DFT results

Compound  Space group  Functional  Calculated energy gap [eV]
HgBa5  C2/m, #12  AM05  0.00